Calculated properties

transition-state theory with Eckart tunneling on ωB97M-V//ωB97X-D3(BJ) run on gas-phase reaction NbBr5 + HCl → NbBr4Cl + HBr (remark: this method missed its lab check on rates) finished: log10 of the rate constant in cm³ molecule⁻¹ s⁻¹ (100 °C, high-pressure limit) = -16.8, log10 of the rate constant in cm³ molecule⁻¹ s⁻¹ (200 °C, high-pressure limit) = -16.0, log10 of the rate constant in cm³ molecule⁻¹ s⁻¹ (300 °C, high-pressure limit) = -15.5, log10 of the rate constant in cm³ molecule⁻¹ s⁻¹ (400 °C, high-pressure limit) = -15.1
transition-state theory with Eckart tunneling on r2SCAN-D4//ωB97X-D3(BJ) run on gas-phase oxidative addition Ru(chd)(CO)2 + NH3 → RuH(NH2)(chd)(CO)2, chd: 1,3-cyclohexadiene (remark: the same calculation in ωB97M-V missed its lab check on rates; part of the path wasn't followed, so the barrier may be higher; may be far slower at low pressure) finished: log10 of the rate constant in cm³ molecule⁻¹ s⁻¹ (100 °C, high-pressure limit) = -26.5, log10 of the rate constant in cm³ molecule⁻¹ s⁻¹ (200 °C, high-pressure limit) = -23.8, log10 of the rate constant in cm³ molecule⁻¹ s⁻¹ (300 °C, high-pressure limit) = -22.0, log10 of the rate constant in cm³ molecule⁻¹ s⁻¹ (400 °C, high-pressure limit) = -20.7
transition-state theory with Eckart tunneling on PW6B95-D3(BJ)//ωB97X-D3(BJ) run on the gas-phase reaction Hf(MeCp)2(CH3)2 + Si(NH2)4 → Hf(NHSi(NH2)3)(MeCp)(CH3)2 + MeCpH, second reactant: a molecular model of an amino group; surface modeled: silicon nitride; MeCpH: 1-methylcyclopentadiene (remark: not checked against measurements; another of the model's groups binds in the highest saddle, which may lie too low) finished: log10 of the rate constant in cm³ molecule⁻¹ s⁻¹ (100 °C, high-pressure limit) = -28.4, log10 of the rate constant in cm³ molecule⁻¹ s⁻¹ (200 °C, high-pressure limit) = -25.9, log10 of the rate constant in cm³ molecule⁻¹ s⁻¹ (300 °C, high-pressure limit) = -24.3, log10 of the rate constant in cm³ molecule⁻¹ s⁻¹ (400 °C, high-pressure limit) = -23.1
transition-state theory with Eckart tunneling on CCSD(T)//ωB97X-D3(BJ) run on the gas-phase ligand exchange SiH2I2 + SiH2Cl2 → SiHClI2 + SiH3Cl (remark: not checked against measurements; its basis overbinds saddles with such heavy atoms, so the barrier is probably too low) finished: log10 of the rate constant in cm³ molecule⁻¹ s⁻¹ (100 °C, high-pressure limit) = -40.1, log10 of the rate constant in cm³ molecule⁻¹ s⁻¹ (200 °C, high-pressure limit) = -34.7, log10 of the rate constant in cm³ molecule⁻¹ s⁻¹ (300 °C, high-pressure limit) = -31.2, log10 of the rate constant in cm³ molecule⁻¹ s⁻¹ (400 °C, high-pressure limit) = -28.8
transition-state theory with Eckart tunneling on r2SCAN-D4//ωB97X-D3(BJ) run on gas-phase abstraction Ir(acac)(CO)2 + Cl → Ir(CH3C(O)CHC(CH2)O)(CO)2 + HCl, acac: acetylacetonate (remark: not checked against measurements; the pair may be trapped as a complex) finished: log10 of the rate constant in cm³ molecule⁻¹ s⁻¹ (100 °C, high-pressure limit) = -9.4, log10 of the rate constant in cm³ molecule⁻¹ s⁻¹ (200 °C, high-pressure limit) = -9.4, log10 of the rate constant in cm³ molecule⁻¹ s⁻¹ (300 °C, high-pressure limit) = -9.3, log10 of the rate constant in cm³ molecule⁻¹ s⁻¹ (400 °C, high-pressure limit) = -9.3
transition-state theory with Eckart tunneling on PW6B95-D3(BJ)//ωB97X-D3(BJ) run on the gas-phase oxidative addition Ru(C2H5)Cp(CO) + HCl → RuH(C2H5)CpCl(CO) (remark: the same calculation in ωB97M-V missed its lab check on rates; may be far slower at low pressure) finished: log10 of the rate constant in cm³ molecule⁻¹ s⁻¹ (100 °C, high-pressure limit) = -17.1, log10 of the rate constant in cm³ molecule⁻¹ s⁻¹ (200 °C, high-pressure limit) = -16.1, log10 of the rate constant in cm³ molecule⁻¹ s⁻¹ (300 °C, high-pressure limit) = -15.4, log10 of the rate constant in cm³ molecule⁻¹ s⁻¹ (400 °C, high-pressure limit) = -14.9
transition-state theory with Eckart tunneling on ωB97M-V//ωB97X-D3(BJ) run on gas-phase abstraction Ir(EtCp)(cod) + H → Ir(cyclo[CH2CH2CHCHCH2CHCHCH])(EtCp) + H2, cod: 1,5-cyclooctadiene (remark: not checked against measurements) finished: log10 of the rate constant in cm³ molecule⁻¹ s⁻¹ (100 °C, high-pressure limit) = -13.1, log10 of the rate constant in cm³ molecule⁻¹ s⁻¹ (200 °C, high-pressure limit) = -12.6, log10 of the rate constant in cm³ molecule⁻¹ s⁻¹ (300 °C, high-pressure limit) = -12.3, log10 of the rate constant in cm³ molecule⁻¹ s⁻¹ (400 °C, high-pressure limit) = -12.0
transition-state theory with Eckart tunneling on ωB97M-V//ωB97X-D3(BJ) run on gas-phase oxidative addition of CH3OH to PtCl2(CO) to form PtH(CH3O)Cl2(CO) (remark: this method missed its lab check on rates; may be far slower at low pressure; the pair may be trapped as a complex) finished: log10 of the rate constant in cm³ molecule⁻¹ s⁻¹ (100 °C, high-pressure limit) = -25.7, log10 of the rate constant in cm³ molecule⁻¹ s⁻¹ (200 °C, high-pressure limit) = -23.3, log10 of the rate constant in cm³ molecule⁻¹ s⁻¹ (300 °C, high-pressure limit) = -21.7, log10 of the rate constant in cm³ molecule⁻¹ s⁻¹ (400 °C, high-pressure limit) = -20.5
transition-state theory with Eckart tunneling on PBE0-D3(BJ)//ωB97X-D3(BJ) run on gas-phase abstraction Pt(MeCp)(CH3)3 + H → Pt(cyclo[C(CH2)CHCHCHCH])(CH3)3 + H2 (remark: not checked against measurements) finished: log10 of the rate constant in cm³ molecule⁻¹ s⁻¹ (100 °C, high-pressure limit) = -12.6, log10 of the rate constant in cm³ molecule⁻¹ s⁻¹ (200 °C, high-pressure limit) = -12.2, log10 of the rate constant in cm³ molecule⁻¹ s⁻¹ (300 °C, high-pressure limit) = -11.9, log10 of the rate constant in cm³ molecule⁻¹ s⁻¹ (400 °C, high-pressure limit) = -11.7
transition-state theory with Eckart tunneling on CCSD(T)//ωB97X-D3(BJ) run on silylation channel of the gas-phase WF6 + SiH2Cl2 reaction leading to W(SiHCl2)F5 + HF (remark: not checked against measurements; its basis overbinds saddles with such heavy atoms, so the barrier is probably too low) finished: log10 of the rate constant in cm³ molecule⁻¹ s⁻¹ (100 °C, high-pressure limit) = -43.6, log10 of the rate constant in cm³ molecule⁻¹ s⁻¹ (200 °C, high-pressure limit) = -37.4, log10 of the rate constant in cm³ molecule⁻¹ s⁻¹ (300 °C, high-pressure limit) = -33.3, log10 of the rate constant in cm³ molecule⁻¹ s⁻¹ (400 °C, high-pressure limit) = -30.4
transition-state theory with Eckart tunneling on r2SCAN-D4//ωB97X-D3(BJ) run on gas-phase reaction Si(CH3)3(OCH3) + cyclo[NHSiH2NHSiH2] → Si(CH3)3(cyclo[NSiH2NHSiH2]) + CH3OH, second reactant: a molecular model of a silazane ring of two Si; surface modeled: silicon nitride (remark: not checked against measurements; a structure keeps a stray imaginary mode) finished: log10 of the rate constant in cm³ molecule⁻¹ s⁻¹ (100 °C, high-pressure limit) = -35.6, log10 of the rate constant in cm³ molecule⁻¹ s⁻¹ (200 °C, high-pressure limit) = -31.4, log10 of the rate constant in cm³ molecule⁻¹ s⁻¹ (300 °C, high-pressure limit) = -28.6, log10 of the rate constant in cm³ molecule⁻¹ s⁻¹ (400 °C, high-pressure limit) = -26.7
transition-state theory with Eckart tunneling on r2SCAN-D4//ωB97X-D3(BJ) run on formation of TiBr3 and HBr from TiBr4 and a free H atom via gas-phase abstraction (remark: not checked against measurements) finished: log10 of the rate constant in cm³ molecule⁻¹ s⁻¹ (100 °C, high-pressure limit) = -9.6, log10 of the rate constant in cm³ molecule⁻¹ s⁻¹ (200 °C, high-pressure limit) = -9.5, log10 of the rate constant in cm³ molecule⁻¹ s⁻¹ (300 °C, high-pressure limit) = -9.5, log10 of the rate constant in cm³ molecule⁻¹ s⁻¹ (400 °C, high-pressure limit) = -9.4
transition-state theory with Eckart tunneling on ωB97M-V//ωB97X-D3(BJ) run on protolytic cleavage of a ligand from TaF5 by CH3CH(CH3)OH yielding Ta(CH3CH(CH3)O)F4 and HF in the gas phase (remark: this method missed its lab check on rates; overstated, as the saddle lies below the reactants) finished: log10 of the rate constant in cm³ molecule⁻¹ s⁻¹ (100 °C, high-pressure limit) = -12.9, log10 of the rate constant in cm³ molecule⁻¹ s⁻¹ (200 °C, high-pressure limit) = -13.4, log10 of the rate constant in cm³ molecule⁻¹ s⁻¹ (300 °C, high-pressure limit) = -13.7, log10 of the rate constant in cm³ molecule⁻¹ s⁻¹ (400 °C, high-pressure limit) = -13.9
transition-state theory with Eckart tunneling on PW6B95-D3(BJ)//ωB97X-D3(BJ) run on SiH2I2 + Zn(C2H5)2 → SiHI2CH2CH3 + ZnH(C2H5) (gas-phase ligand exchange) (remark: not checked against measurements) finished: log10 of the rate constant in cm³ molecule⁻¹ s⁻¹ (100 °C, high-pressure limit) = -30.0, log10 of the rate constant in cm³ molecule⁻¹ s⁻¹ (200 °C, high-pressure limit) = -26.9, log10 of the rate constant in cm³ molecule⁻¹ s⁻¹ (300 °C, high-pressure limit) = -24.9, log10 of the rate constant in cm³ molecule⁻¹ s⁻¹ (400 °C, high-pressure limit) = -23.4
transition-state theory with Eckart tunneling on r2SCAN-D4//ωB97X-D3(BJ) run on the gas-phase reaction Mo(cyclo[CH2CHCHCHCHCHCH])(CO)2 + HOSiH2OSiH2OH → MoH(cyclo[CH2CHCHCHCHCHCH])(OSiH2OSiH2OH)(CO)2, second reactant: a molecular model of a pair of neighbouring silanols; surface modeled: silica (remark: not checked against measurements; a proton relay through the neighboring OH wasn't searched, and can be far lower; overstated, as the saddle lies below the reactants) finished: log10 of the rate constant in cm³ molecule⁻¹ s⁻¹ (100 °C, high-pressure limit) = -13.2, log10 of the rate constant in cm³ molecule⁻¹ s⁻¹ (200 °C, high-pressure limit) = -13.9, log10 of the rate constant in cm³ molecule⁻¹ s⁻¹ (300 °C, high-pressure limit) = -14.4, log10 of the rate constant in cm³ molecule⁻¹ s⁻¹ (400 °C, high-pressure limit) = -14.8
transition-state theory with Eckart tunneling on r2SCAN-D4//ωB97X-D3(BJ) run on the gas-phase abstraction BBr3 + CH3 → BBr2 + CH3Br finished: log10 of the rate constant in cm³ molecule⁻¹ s⁻¹ (100 °C, high-pressure limit) = -26.6, log10 of the rate constant in cm³ molecule⁻¹ s⁻¹ (200 °C, high-pressure limit) = -23.6, log10 of the rate constant in cm³ molecule⁻¹ s⁻¹ (300 °C, high-pressure limit) = -21.7, log10 of the rate constant in cm³ molecule⁻¹ s⁻¹ (400 °C, high-pressure limit) = -20.4
transition-state theory with Eckart tunneling on PBE0-D3(BJ)//ωB97X-D3(BJ) run on gas-phase abstraction Ir(acac)(CO)2 + H → Ir(CH3C(O)CHC(CH2)O)(CO)2 + H2, acac: acetylacetonate (remark: not checked against measurements) finished: log10 of the rate constant in cm³ molecule⁻¹ s⁻¹ (100 °C, high-pressure limit) = -12.6, log10 of the rate constant in cm³ molecule⁻¹ s⁻¹ (200 °C, high-pressure limit) = -12.2, log10 of the rate constant in cm³ molecule⁻¹ s⁻¹ (300 °C, high-pressure limit) = -11.9, log10 of the rate constant in cm³ molecule⁻¹ s⁻¹ (400 °C, high-pressure limit) = -11.6
transition-state theory with Eckart tunneling on r2SCAN-D4//ωB97X-D3(BJ) run on the gas-phase protolysis Ir(CH2CHCH2)(CO)3 + N2H4 → Ir(NH2NH)(CO)3 + CH3CHCH2 (remark: the same calculation in ωB97M-V missed its lab check on rates) finished: log10 of the rate constant in cm³ molecule⁻¹ s⁻¹ (100 °C, high-pressure limit) = -19.1, log10 of the rate constant in cm³ molecule⁻¹ s⁻¹ (200 °C, high-pressure limit) = -18.3, log10 of the rate constant in cm³ molecule⁻¹ s⁻¹ (300 °C, high-pressure limit) = -17.6, log10 of the rate constant in cm³ molecule⁻¹ s⁻¹ (400 °C, high-pressure limit) = -17.1
transition-state theory with Eckart tunneling on r2SCAN-D4//ωB97X-D3(BJ) run on vapor-phase Si2H6 addition to MoO2I2 producing MoO(SiH3O)(SiH3)I2 (remark: not checked against measurements; may be far slower at low pressure) finished: log10 of the rate constant in cm³ molecule⁻¹ s⁻¹ (100 °C, high-pressure limit) = -34.1, log10 of the rate constant in cm³ molecule⁻¹ s⁻¹ (200 °C, high-pressure limit) = -30.1, log10 of the rate constant in cm³ molecule⁻¹ s⁻¹ (300 °C, high-pressure limit) = -27.4, log10 of the rate constant in cm³ molecule⁻¹ s⁻¹ (400 °C, high-pressure limit) = -25.5
transition-state theory with Eckart tunneling on PBE0-D3(BJ)//ωB97X-D3(BJ) run on gas-phase reaction SiCl(CH3)3 + C6H5OH → Si(CH3)3(OC6H5) + HCl, second reactant: a molecular model of a phenolic hydroxyl; surface modeled: an oxidised carbon mask, or a resist (remark: not checked against measurements) finished: log10 of the rate constant in cm³ molecule⁻¹ s⁻¹ (100 °C, high-pressure limit) = -31.1, log10 of the rate constant in cm³ molecule⁻¹ s⁻¹ (200 °C, high-pressure limit) = -27.9, log10 of the rate constant in cm³ molecule⁻¹ s⁻¹ (300 °C, high-pressure limit) = -25.8, log10 of the rate constant in cm³ molecule⁻¹ s⁻¹ (400 °C, high-pressure limit) = -24.3
transition-state theory with Eckart tunneling on r2SCAN-D4//ωB97X-D3(BJ) run on formation of InCl2 and HCl from InCl3 and a free H atom via gas-phase abstraction (remark: overstated, as the saddle lies below the reactants) finished: log10 of the rate constant in cm³ molecule⁻¹ s⁻¹ (100 °C, high-pressure limit) = -8.7, log10 of the rate constant in cm³ molecule⁻¹ s⁻¹ (200 °C, high-pressure limit) = -8.8, log10 of the rate constant in cm³ molecule⁻¹ s⁻¹ (300 °C, high-pressure limit) = -8.9, log10 of the rate constant in cm³ molecule⁻¹ s⁻¹ (400 °C, high-pressure limit) = -9.0
transition-state theory with Eckart tunneling on CCSD(T)//ωB97X-D3(BJ) run on the gas-phase silylation TaF5 + SiH2Cl2 → Ta(SiHCl2)F4 + HF (remark: not checked against measurements; its basis overbinds saddles with such heavy atoms, so the barrier is probably too low) finished: log10 of the rate constant in cm³ molecule⁻¹ s⁻¹ (100 °C, high-pressure limit) = -40.0, log10 of the rate constant in cm³ molecule⁻¹ s⁻¹ (200 °C, high-pressure limit) = -34.6, log10 of the rate constant in cm³ molecule⁻¹ s⁻¹ (300 °C, high-pressure limit) = -31.1, log10 of the rate constant in cm³ molecule⁻¹ s⁻¹ (400 °C, high-pressure limit) = -28.5
transition-state theory with Eckart tunneling on CCSD(T)//ωB97X-D3(BJ) run on formation of ScCl2 and HCl from ScCl3 and a free H atom via gas-phase abstraction (remark: not checked against measurements; in ωB97M-V at 300 °C it's limited by the products' separation, so only an upper bound; overstated, as the saddle lies below the reactants; its basis overbinds saddles with such heavy atoms, so the barrier is probably too low) finished: log10 of the rate constant in cm³ molecule⁻¹ s⁻¹ (100 °C, high-pressure limit) = -19.8, log10 of the rate constant in cm³ molecule⁻¹ s⁻¹ (200 °C, high-pressure limit) = -17.2, log10 of the rate constant in cm³ molecule⁻¹ s⁻¹ (300 °C, high-pressure limit) = -15.6, log10 of the rate constant in cm³ molecule⁻¹ s⁻¹ (400 °C, high-pressure limit) = -14.4
transition-state theory with Eckart tunneling on PBE0-D3(BJ)//ωB97X-D3(BJ) run on gas-phase reaction HCl + Si(OCH3)(OSiH3)3 → Si(OH)(OSiH3)3 + CH3Cl, second reactant: a molecular model of a methoxy group; surface modeled: silica (remark: not checked against measurements) finished: log10 of the rate constant in cm³ molecule⁻¹ s⁻¹ (100 °C, high-pressure limit) = -45.2, log10 of the rate constant in cm³ molecule⁻¹ s⁻¹ (200 °C, high-pressure limit) = -38.6, log10 of the rate constant in cm³ molecule⁻¹ s⁻¹ (300 °C, high-pressure limit) = -34.2, log10 of the rate constant in cm³ molecule⁻¹ s⁻¹ (400 °C, high-pressure limit) = -31.1
transition-state theory with Eckart tunneling on PBE0-D3(BJ)//ωB97X-D3(BJ) run on silylation channel of the gas-phase WBr5 + Si2H6 reaction leading to W(SiH3)Br4 + SiH3Br (remark: not checked against measurements; strong spin-orbit coupling is left out) finished: log10 of the rate constant in cm³ molecule⁻¹ s⁻¹ (100 °C, high-pressure limit) = -30.6, log10 of the rate constant in cm³ molecule⁻¹ s⁻¹ (200 °C, high-pressure limit) = -27.5, log10 of the rate constant in cm³ molecule⁻¹ s⁻¹ (300 °C, high-pressure limit) = -25.4, log10 of the rate constant in cm³ molecule⁻¹ s⁻¹ (400 °C, high-pressure limit) = -23.9
transition-state theory with Eckart tunneling on ωB97M-V//ωB97X-D3(BJ) run on gas-phase reaction Ru(C2H5)Cp(CO) + Si(OH)(OSiH3)3 → RuH(OSi(OSiH3)3)(C2H5)Cp(CO), second reactant: a molecular model of a lone silanol; surface modeled: silica (remark: not checked against measurements) finished: log10 of the rate constant in cm³ molecule⁻¹ s⁻¹ (100 °C, high-pressure limit) = -26.7, log10 of the rate constant in cm³ molecule⁻¹ s⁻¹ (200 °C, high-pressure limit) = -24.8, log10 of the rate constant in cm³ molecule⁻¹ s⁻¹ (300 °C, high-pressure limit) = -23.5, log10 of the rate constant in cm³ molecule⁻¹ s⁻¹ (400 °C, high-pressure limit) = -22.6
transition-state theory with Eckart tunneling on ωB97M-V//ωB97X-D3(BJ) run on gas-phase reaction Si(CH3)3(OCH3) + cyclo[OSiH2OSiH2OSiH2OSiH2] → Si(CH3)3(OSiH2OSiH2OSiH2OSiH2OCH3), second reactant: a molecular model of a siloxane ring of four Si; surface modeled: silica (remark: not checked against measurements) finished: log10 of the rate constant in cm³ molecule⁻¹ s⁻¹ (100 °C, high-pressure limit) = -31.6, log10 of the rate constant in cm³ molecule⁻¹ s⁻¹ (200 °C, high-pressure limit) = -28.6, log10 of the rate constant in cm³ molecule⁻¹ s⁻¹ (300 °C, high-pressure limit) = -26.6, log10 of the rate constant in cm³ molecule⁻¹ s⁻¹ (400 °C, high-pressure limit) = -25.1
transition-state theory with Eckart tunneling on r2SCAN-D4//ωB97X-D3(BJ) run on gas-phase oxygen transfer Ru(C2H5)Cp(CO) + N2O → RuO(C2H5)Cp(CO) + N2 (remark: the same calculation in ωB97M-V missed its lab check on rates; needs a change of spin, so may be far slower) finished: log10 of the rate constant in cm³ molecule⁻¹ s⁻¹ (100 °C, singlet path, high-pressure limit) = -25.6, log10 of the rate constant in cm³ molecule⁻¹ s⁻¹ (200 °C, singlet path, high-pressure limit) = -23.0, log10 of the rate constant in cm³ molecule⁻¹ s⁻¹ (300 °C, singlet path, high-pressure limit) = -21.2, log10 of the rate constant in cm³ molecule⁻¹ s⁻¹ (400 °C, singlet path, high-pressure limit) = -20.0
transition-state theory with Eckart tunneling on PW6B95-D3(BJ)//ωB97X-D3(BJ) run on gas-phase reaction Mo(MeCp)(CO)2(NO) + SiH(NH2)3 → MoH(CO)2(NO) + Si(NH2)3(cyclo[C(CH3)CHCHCHCH]), second reactant: a molecular model of a hydride on nitride; surface modeled: silicon nitride (remark: not checked against measurements; in ωB97M-V at 300 °C it's limited by the products' separation, so only an upper bound; another of the model's groups binds in the highest saddle, which may lie too low) finished: log10 of the rate constant in cm³ molecule⁻¹ s⁻¹ (100 °C, high-pressure limit) = -52.3, log10 of the rate constant in cm³ molecule⁻¹ s⁻¹ (200 °C, high-pressure limit) = -42.9, log10 of the rate constant in cm³ molecule⁻¹ s⁻¹ (300 °C, high-pressure limit) = -36.7, log10 of the rate constant in cm³ molecule⁻¹ s⁻¹ (400 °C, high-pressure limit) = -32.3
transition-state theory with Eckart tunneling on ωB97M-V//ωB97X-D3(BJ) run on gas-phase reaction Hf(CH3)2Cp2 + SiH(OSiH3)3 → HfH(CH3)Cp2 + Si(CH3)(OSiH3)3, second reactant: a molecular model of a hydride; surface modeled: silica (remark: not checked against measurements) finished: log10 of the rate constant in cm³ molecule⁻¹ s⁻¹ (100 °C, high-pressure limit) = -27.4, log10 of the rate constant in cm³ molecule⁻¹ s⁻¹ (200 °C, high-pressure limit) = -25.3, log10 of the rate constant in cm³ molecule⁻¹ s⁻¹ (300 °C, high-pressure limit) = -24.0, log10 of the rate constant in cm³ molecule⁻¹ s⁻¹ (400 °C, high-pressure limit) = -23.0
transition-state theory with Eckart tunneling on CCSD(T)//ωB97X-D3(BJ) run on gas-phase reaction NH3 + cyclo[NHSiH2NHSiH2] → NH2SiH2NHSiH2NH2, second reactant: a molecular model of a silazane ring of two Si; surface modeled: silicon nitride (remark: not checked against measurements; a structure keeps a stray imaginary mode) finished: log10 of the rate constant in cm³ molecule⁻¹ s⁻¹ (100 °C, high-pressure limit) = -23.0, log10 of the rate constant in cm³ molecule⁻¹ s⁻¹ (200 °C, high-pressure limit) = -21.0, log10 of the rate constant in cm³ molecule⁻¹ s⁻¹ (300 °C, high-pressure limit) = -19.6, log10 of the rate constant in cm³ molecule⁻¹ s⁻¹ (400 °C, high-pressure limit) = -18.6
transition-state theory with Eckart tunneling on PBE0-D3(BJ)//ωB97X-D3(BJ) run on gas-phase silylation Ni(tmeda)Cl2 + Si2H6 → Ni(tmeda)(SiH3)Cl + SiH3Cl, tmeda: tetramethylethylenediamine (remark: not checked against measurements; needs a change of spin, so may be far slower) finished: log10 of the rate constant in cm³ molecule⁻¹ s⁻¹ (100 °C, singlet path, high-pressure limit) = -32.0, log10 of the rate constant in cm³ molecule⁻¹ s⁻¹ (200 °C, singlet path, high-pressure limit) = -28.6, log10 of the rate constant in cm³ molecule⁻¹ s⁻¹ (300 °C, singlet path, high-pressure limit) = -26.3, log10 of the rate constant in cm³ molecule⁻¹ s⁻¹ (400 °C, singlet path, high-pressure limit) = -24.7